Computed values

A neutral missing ruthenium atom in BaCuRuAs2 (I-4m2) (25-atom cell) was studied in RPBE, where its density of states N(E) averaged over approximately EF ± 0.4 eV equals 0.719 states/eV per atom. Within vdW-DF-cx, a mercury-for-cadmium substitution (site 2 of 3) in BaCd11 (I4_1/amd) (1 in 22) (remark: doubtful: the average over energy may be far from the value at the Fermi level itself, and can even change the other way) is found to have a density of states N(E) averaged over approximately EF ± 0.4 eV of 0.288 states/eV per atom. Ge substituting for Si (site 1 of 8) in Ti2NbVSi8 (Pmm2) (6.25% Ge) was studied in r²SCAN, where its density of states N(E) averaged over approximately EF ± 0.4 eV equals 0.396 states/eV per atom. Si2GeC (P-4m2) was studied in optB88-vdW, where its density of states N(E) averaged over approximately EF ± 0.4 eV equals 0.120 states/eV per atom.